When the etch step (*C)SiF3 + HF(g) + H2O(g) → *CH + H2O(g) + SiF4(g) (HF breaking the last Si-C back bond, with H2O as the proton's relay; once the site has reacted with 2 HF) on 4H-SiC(0001) slab whose top-layer Si atoms are each capped with a single H (0.98 nm² cell) is calculated with r2SCAN+rVV10 (remark: may include the relief of strain in an etched pit; on the hexagonally stacked one of this polytype's two terraces), the r(C–H) (newly formed bond, product) is 1.08 Å. When a vacant N site near the interface of Si₃N₄ on both polar faces of Al₀.₂₅Ga₀.₇₅N (1.4 Å into the amorphous Si3N4 from interface 2, the N face, (000-1), of Al0.25Ga0.75N against Si3N4, total charge +1, reaction: the N vacancy + H2 → 2 H on its cations) is calculated with r2SCAN + transition-state theory with a kT/h prefactor (remark: one path at one site in one model; the bonds that change differ from those named; the reactants have a lower arrangement; not checked against measurements), the log10(k_f/s⁻¹) with zero-point energy correction at 125 °C is 4.5 and the log10(k_f/s⁻¹) with zero-point energy correction at 400 °C is 8.2. When antipolar orthorhombic (Pbca) HfO2 with Sc on 6.25% of the cation sites and V on 6.25% of the cation sites (stress-free, one quasi-random Hf28Sc2V2O64 cell) is calculated with LDA (remark: not checked against measurements), the short lattice constant of the pseudocubic cell is 4.920 Å, the intermediate edge length of the pseudocubic cell is 4.981 Å and the maximum pseudocubic lattice parameter is 5.150 Å. When a vacancy on the Ge sublattice adjacent to Sb on the Ge site in rutile germanium dioxide (charge -2, spin 1/2, about C1 symmetry, nucleus: Sb with 6 O at 1.86 to 2.04 Å, part of the defect, 4.44 Å from the atom with the most spin) is calculated with r2SCAN on HSE06 geometries (remark: the isotropic part lacks core polarization; in a test radical the isotropic part was over 25% off the all-electron value), the isotropic HFCC a_iso of antimony-121 is -6.80 MHz and the axial hyperfine parameter b of ¹²¹Sb (A∥ = A_iso + 2b) is 0.18 MHz. When a Cl atom (bonded to H, and to Ti of the surface; donating an H bond to O) of intact adsorbed HCl on clean (101) face of TiO₂ in the anatase structure (coverage 0.86 per nm²) is calculated with r2SCAN on r2SCAN+rVV10 geometries, the Bader atomic charge q(Cl) in the electronic ground state is -0.43 e, the final-state partial charge on Cl from Bader analysis, including the charge of the core hole is 0.20 e and the extra electrons in the adsorbate's Bader volumes with the core hole relative to the ground state (overestimate of charge transfer) is 0.20. When the band of the symmetric C-H stretch of CH3 bonded to C (3 modes per cell) at the reacting site after the step O-H* + Hf(OEt)4 → O-Hf(OEt)3* + EtOH on α-cristobalite SiO₂(101) slab bearing 4.9 single silanols (≡Si-OH) per square nanometer of surface (1.6 nm² cell) is calculated with r2SCAN+rVV10 (remark: the product may have lower forms), the bond length averaged over the stretching bonds is 1.094 Å and the bond-projected interatomic force constant in Cartesian coordinates is 29.7 eV/Å². We ran PW6B95-D3(BJ)//ωB97X-D3(BJ) on the gas-phase protolysis Ru(CH3)Cp(CO)2 + N2H4 → Ru(NH2NH)(CH3)(CO)2 + CpH (remark: the same calculation in ωB97M-V missed its lab check on activation energies; the saddle lies below the separated products) and found that its ΔH‡(298 K) relative to separated reactants on the singlet surface is 104.5 kJ mol⁻¹. When one Ar atom in Ga₂O₃ in non-crystalline form (at one cell's lowest site, centred 2.26 Å from the nearest atom of the undisturbed glass, closest contact Ar to O 2.68 Å) is calculated with PBE0-D3(BJ) on r2SCAN+rVV10 geometries (remark: not checked against measurements; a learned potential made the glass; bonds of the glass change), the solution energy (relative to the free gas, negative if bound) is 1.09 eV.